Pt(111) with one Pt atom 4.6 Å below the surface replaced by S by BEEF-vdW on rescaled rev-vdW-DF2 geometries (remark: the same calculation in rev-vdW-DF2 missed its lab check on pure metals) → substitutional formation energy E_f (μ_S from gaseous H₂S minus H₂, μ_Pt from bulk solid Pt) 0.93 eV
one molybdenum atom incorporated on the zirconium sublattice of ZrSi₂ at 4.6 Å below the silicon-terminated (021) face, axes c < a < b by r²SCAN+rVV10 on rescaled rev-vdW-DF2 geometries (remark: the same calculation in rev-vdW-DF2 missed its lab check on pure metals) → substitution energy of Mo for Zr relative to bulk Mo and bulk Zr 2.00 eV
W in place of one Sc atom 2.6 Å below the Sc-terminated ScSi(010) surface, axes c < a < b by rev-vdW-DF2 (remark: this method missed its lab check on pure metals; run without spin, though it may be magnetic) → substitution energy of W for Sc relative to bulk W and bulk Sc 2.20 eV
substitutional Al on the Ta site in amorphous Ta₄₀W₃₅Si₂₅, mean of the per-site values by r²SCAN (remark: not checked against measurements; a learned potential made the glass; only 2 sites gave a value) → substitutional formation energy referenced to bulk Al and bulk Ta 0.49 eV
Pd in place of one Si atom 3.1 Å below the Si-terminated C54-TiSi2(111) surface, axes a < b < c by BEEF-vdW on rescaled rev-vdW-DF2 geometries (remark: the same calculation in rev-vdW-DF2 missed its lab check on pure metals; the clean surface is partly reconstructed) → substitution energy of Pd for Si relative to bulk Pd and bulk Si 0.54 eV, impurity segregation energy, E(this site) − E(same site type 4.4 Å deep) -0.29 eV
Rh(110) with one Rh atom 4.0 Å below the surface replaced by B, B moves off-site on relaxation by rev-vdW-DF2 (remark: this method missed its lab check on pure metals) → formation energy of substitutional B at the Rh site relative to BH₃(g) − 3/2 H₂(g) and Rh(s) -0.08 eV, impurity segregation energy, E(this site) − E(same site type 5.2 Å deep) 0.00 eV
substitutional C at the Co site 0.2 Å below the Al/Co-terminated CoAl(110) surface, C moves off-site on relaxation by BEEF-vdW on rescaled rev-vdW-DF2 geometries (remark: the same calculation in rev-vdW-DF2 missed its lab check on pure metals) → substitution energy E_sub with μ_C = E(CH₄) − 2 E(H₂) in the gas phase and μ_Co from FM bulk Co 3.48 eV, impurity segregation energy, E(this site) − E(same site type 4.1 Å deep) -1.93 eV
substitutional Re on the Ta site in amorphous TaN, mean of the per-site values by PBEsol on r²SCAN geometries (remark: not checked against measurements; a learned potential made the glass) → substitutional formation energy referenced to bulk Re and bulk Ta 2.37 eV
Sb_Rh substitutional defect 3.3 Å beneath the Si-terminated MnP-type RhSi(011) surface, indices refer to a cell with b < a < c by r²SCAN+rVV10 on rescaled rev-vdW-DF2 geometries (remark: the same calculation in rev-vdW-DF2 missed its lab check on pure metals; a whole plane shifted sideways, so it may depend on the slab's size; metastable, as a structure with a displaced host atom lies lower) → formation energy of substitutional Sb at the Rh site relative to SbH₃(g) − 3/2 H₂(g) and Rh(s) 2.26 eV
substitutional Cu on the Ti site in amorphous Ti₃₈B₂₅N₃₇, mean of the per-site values by RPBE on r²SCAN geometries (remark: not checked against measurements; a learned potential made the glass) → substitutional formation energy referenced to bulk Cu and bulk Ti 2.84 eV
Al substituting for one Si atom in the outermost atomic layer of Si-terminated NiSi₂(111) by BEEF-vdW on rescaled rev-vdW-DF2 geometries (remark: the same calculation in rev-vdW-DF2 missed its lab check on pure metals) → substitution energy of Al for Si relative to bulk Al and bulk Si -0.26 eV, impurity segregation energy, E(this site) − E(same site type 4.6 Å deep) 0.52 eV
magnesium replacing one silicon atom in the topmost atomic plane of the nickel/silicon-terminated (111) surface of NiSi, indices refer to a cell with b < a < c by rev-vdW-DF2 (remark: this method missed its lab check on pure metals) → substitution energy of Mg for Si relative to bulk Mg and bulk Si -0.28 eV, impurity segregation energy, E(this site) − E(same site type 4.9 Å deep) -0.91 eV
substitutional Ru at the Ni site 0.2 Å below the Al/Ni-terminated NiAl(110) surface by rev-vdW-DF2 (remark: this method missed its lab check on pure metals) → incorporation energy of Ru in place of Ni with respect to crystalline Ru and ferromagnetic crystalline Ni 0.22 eV, impurity segregation energy, E(this site) − E(same site type 4.2 Å deep) 0.20 eV
Cl in place of one Ir atom 2.2 Å below the Ir(111) surface by BEEF-vdW on rescaled rev-vdW-DF2 geometries (remark: the same calculation in rev-vdW-DF2 missed its lab check on pure metals) → E_f(Cl_Ir) vs. HCl(g) − 0.5 H₂(g) and solid Ir 4.75 eV, impurity segregation energy, E(this site) − E(same site type 4.4 Å deep) -0.33 eV
one arsenic atom incorporated on the iridium sublattice of IrSi at 0.6 Å below the silicon-terminated (011) face, As relaxes to an off-site position, axes chosen so that b < a < c by rev-vdW-DF2 (remark: this method missed its lab check on pure metals) → formation energy of substitutional As at the Ir site relative to AsH₃(g) − 3/2 H₂(g) and Ir(s) -0.23 eV
one indium atom incorporated on the tantalum sublattice of TaSi₂ at 0.8 Å below the silicon-terminated (10-12) face, In moves off-site on relaxation by rev-vdW-DF2 (remark: this method missed its lab check on pure metals) → formation energy of substitutional In at the Ta site relative to InH₃(g) − 3/2 H₂(g) and Ta(s) -0.62 eV, impurity segregation energy, E(this site) − E(same site type 4.2 Å deep) -2.92 eV
Ru(0001) with one Ru atom 2.1 Å below the surface replaced by Cu by BEEF-vdW on rescaled rev-vdW-DF2 geometries (remark: the same calculation in rev-vdW-DF2 missed its lab check on pure metals) → substitution energy of Cu for Ru relative to bulk Cu and bulk Ru 0.88 eV, impurity segregation energy, E(this site) − E(same site type 4.2 Å deep) 0.09 eV
H in place of one Al atom 4.0 Å below the Al-terminated Al3Ta(110) surface, H sits at the side of the vacancy, whose formation is included by rev-vdW-DF2 (remark: this method missed its lab check on pure metals) → substitution energy (H taken from gaseous ½ H2, Al returned to solid Al) 1.74 eV
Ag replacing one Ni atom in the topmost atomic layer of the Ni-terminated (100) surface of δ-Ni₂Si, indices refer to a cell with b < a < c by RPBE on rescaled rev-vdW-DF2 geometries (remark: the same calculation in rev-vdW-DF2 missed its lab check on pure metals; the clean slab may be magnetic) → incorporation energy of Ag in place of Ni with respect to crystalline Ag and ferromagnetic crystalline Ni 0.31 eV
F_Al in RuAl(100) (Al termination, depth 2.8 Å) by r²SCAN+rVV10 on rescaled rev-vdW-DF2 geometries (remark: the same calculation in rev-vdW-DF2 missed its lab check on pure metals) → E_f(F_Al) vs. HF(g) − 0.5 H₂(g) and solid Al 5.79 eV, impurity segregation energy, E(this site) − E(same site type 5.8 Å deep) -0.21 eV
Cu(110) with one Cu atom 1.2 Å below the surface replaced by Ga by RPBE on rescaled rev-vdW-DF2 geometries (remark: the same calculation in rev-vdW-DF2 missed its lab check on pure metals) → formation energy of substitutional Ga at the Cu site relative to GaH₃(g) − 3/2 H₂(g) and Cu(s) -1.62 eV, impurity segregation energy, E(this site) − E(same site type 3.7 Å deep) -0.12 eV
one Ge solute atom at a top-plane substitutional site of the Mo(321) stepped surface by BEEF-vdW on rescaled rev-vdW-DF2 geometries (remark: the same calculation in rev-vdW-DF2 missed its lab check on pure metals) → substitution energy of Ge for Mo relative to bulk Ge and bulk Mo -1.90 eV, impurity segregation energy, E(this site) − E(same site type 4.0 Å deep) -2.06 eV
Si-terminated (112) slab of tetragonal WSi₂ with S substituted at one Si site 0.5 Å below the surface, S moves off-site on relaxation by BEEF-vdW on rescaled rev-vdW-DF2 geometries (remark: the same calculation in rev-vdW-DF2 missed its lab check on pure metals; metastable, as a structure with a displaced host atom lies lower) → substitutional formation energy E_f (μ_S from gaseous H₂S minus H₂, μ_Si from bulk solid Si) -0.64 eV, impurity segregation energy, E(this site) − E(same site type 4.4 Å deep) -1.91 eV
Ta_Si in PtSi(011) (Si termination, depth 5.1 Å), indices refer to a cell with b < a < c by r²SCAN+rVV10 on rescaled rev-vdW-DF2 geometries (remark: the same calculation in rev-vdW-DF2 missed its lab check on pure metals) → substitution energy of Ta for Si relative to bulk Ta and bulk Si 1.95 eV
Ti substituting for one Al atom at a depth of 2.2 Å in Al/Rh-terminated RhAl(110) by rev-vdW-DF2 (remark: this method missed its lab check on pure metals) → substitution energy of Ti for Al relative to bulk Ti and bulk Al 0.11 eV, impurity segregation energy, E(this site) − E(same site type 4.3 Å deep) -0.22 eV
As substituting for one Co atom at a depth of 0.9 Å in Co/Si-terminated CoSi(100), As moves off-site on relaxation by RPBE on rescaled rev-vdW-DF2 geometries (remark: the same calculation in rev-vdW-DF2 missed its lab check on pure metals; the clean slab may be magnetic) → formation energy of substitutional As on the Co site relative to AsH₃(g) − 3/2 H₂(g) and ferromagnetic Co(s) -0.01 eV
O in place of one Al atom in the top plane of the Al/Sc-terminated Al3Sc(111) surface, O relaxes off the site by r²SCAN+rVV10 on rescaled rev-vdW-DF2 geometries (remark: the same calculation in rev-vdW-DF2 missed its lab check on pure metals; metastable, as a structure with a displaced host atom lies lower) → substitutional formation energy E_f (μ_O from gaseous H₂O minus H₂, μ_Al from bulk solid Al) -0.46 eV, impurity segregation energy, E(this site) − E(same site type 4.9 Å deep) -0.88 eV
Mn in place of one Ta atom 4.6 Å below the Ta(110) surface by RPBE on rescaled rev-vdW-DF2 geometries (remark: the same calculation in rev-vdW-DF2 missed its lab check on pure metals; a lower magnetic state may have been missed) → substitution energy relative to an isolated Mn atom and bulk Ta -3.23 eV
Si_Co antisite 3.8 Å below the Co/Si-terminated CoSi₂(110) surface by r²SCAN+rVV10 on rescaled rev-vdW-DF2 geometries (remark: the same calculation in rev-vdW-DF2 missed its lab check on pure metals) → incorporation energy of Si in place of Co with respect to crystalline Si and ferromagnetic crystalline Co 1.86 eV
one bromine atom incorporated on the molybdenum sublattice of Mo₃Si at 0.6 Å below the silicon-terminated (110) face, Br moves off-site on relaxation by RPBE on rescaled rev-vdW-DF2 geometries (remark: the same calculation in rev-vdW-DF2 missed its lab check on pure metals; metastable, as the impurity lies lower away from the site) → E_f(Br_Mo) vs. HBr(g) − 0.5 H₂(g) and solid Mo 1.56 eV, impurity segregation energy, E(this site) − E(same site type 4.1 Å deep) -3.65 eV
O in place of one Si atom in the top plane of the Mo/Si-terminated tetragonal MoSi2(110) surface, O moves off-site on relaxation by RPBE on rescaled rev-vdW-DF2 geometries (remark: the same calculation in rev-vdW-DF2 missed its lab check on pure metals) → substitutional formation energy E_f (μ_O from gaseous H₂O minus H₂, μ_Si from bulk solid Si) 0.38 eV, impurity segregation energy, E(this site) − E(same site type 4.5 Å deep) -3.68 eV
one tungsten atom incorporated on the niobium sublattice of NbSi₂ at 0.7 Å below the silicon-terminated (10-12) face by BEEF-vdW on rescaled rev-vdW-DF2 geometries (remark: the same calculation in rev-vdW-DF2 missed its lab check on pure metals) → substitution energy of W for Nb relative to bulk W and bulk Nb 0.58 eV, impurity segregation energy, E(this site) − E(same site type 4.1 Å deep) -0.13 eV